Simulation summary

When orthorhombic Al2NiCa [Cmcm, no. 63] is calculated with r2SCAN, the Ni quadrupolar coupling constant C_Q (absolute value) is 8.63 MHz, the highest ν_NQR(Ni) is 4.71 MHz, the principal EFG component V_zz at the Al site is 2.73 ×10²¹ V/m², the Al quadrupolar asymmetry parameter η_Q is 0.07, the Al quadrupolar coupling constant C_Q (absolute value) is 9.69 MHz and the highest ν_NQR(Al) is 2.90 MHz. We ran r2SCAN on orthorhombic Sn7Pd2Ca3 [Cmmm, no. 65] and found that its average partial charge on calcium by Bader partitioning is 1.40 e, its average partial charge on palladium by Bader partitioning is -0.99 e and its average partial charge on tin by Bader partitioning is -0.32 e. When orthorhombic AlPd3Y3 [Cmcm, no. 63] is calculated with r2SCAN, the elastic stiffness C11 is 128 GPa, the elastic stiffness C12 is 78.5 GPa, the elastic stiffness C13 is 87.1 GPa, the elastic stiffness C22 is 127 GPa, the elastic stiffness C23 is 75.8 GPa and the elastic stiffness C33 is 104 GPa. We ran r2SCAN on tetragonal Zn2Ir2CaB [P4/mmm, no. 123] and found that its reflectance dip wavelength is 520 nm and its dip reflectivity R_dip is 36 %. When KErMo2O8 [Pbcn] is calculated with r2SCAN, the CBM effective mass is 4.30 mₑ. When trigonal Mg2AtBr3 [P-3m1, no. 164] is calculated with r2SCAN+rVV10, the ab-plane effective electron mass is 0.26 mₑ and the electron effective mass along [001] is 0.29 mₑ. When La2Pt3Al4Si [P-4m2] is calculated with r2SCAN, the number of 5d electrons per lanthanum atom in filled states is 2.1, the occupied La 5d band center relative to the Fermi level is -2.54 eV, the number of 4f electrons per lanthanum atom in filled states is 0.2, the occupied La 4f band center relative to the Fermi level is -2.02 eV, the number of 5d electrons per platinum atom in filled states is 9.0 and the occupied Pt 5d band center relative to the Fermi level is -3.73 eV. We ran r2SCAN+rVV10 on triclinic C17H20N2O [P1, no. 1] and found that its distance between the nearest hydrogen and nitrogen atoms is 1.01 Å, its distance between the nearest carbon and hydrogen atoms is 1.08 Å, its distance between the nearest carbon and oxygen atoms is 1.23 Å, its distance between the nearest carbon and nitrogen atoms is 1.35 Å and its C–C nearest-neighbor distance is 1.39 Å.